r²SCAN predicts that Cu6SnSi in Pmm2 has an elastic modulus c44 of 54.4 GPa, an elastic modulus c55 of 57.9 GPa and an elastic modulus c66 of 69.1 GPa.